Simulation summary

* Ba2GaGeN (P21/m), B on Ge's site: r2SCAN+rVV10 with HSE06 band edges unpaired electrons (charge 0) 1, unpaired electrons (charge -1) 0.00
* tetragonal GeSiS4 (#82), S(Si) center: r2SCAN with HSE06 band edges unpaired electrons (charge +2) 0.00, unpaired electrons (charge +1) 1, unpaired electrons (charge 0) 0.00, unpaired electrons (charge -1) 1, unpaired electrons (charge -2) 0.00
* tetragonal NaPrO2 (#141), V(O) center: r2SCAN with HSE06 band edges (remark: further charges may be stable) unpaired electrons (charge +2) 0.00, unpaired electrons (charge +1) 1, unpaired electrons (charge 0) 0.00
* Ca3WO6 (P21/c), O vacancy, site 4e at 0.17 0.18 0.45: r2SCAN with HSE06 band edges (remark: further charges may be stable) unpaired electrons (charge +2) 0.00, unpaired electrons (charge +1) 1, unpaired electrons (charge 0) 0.00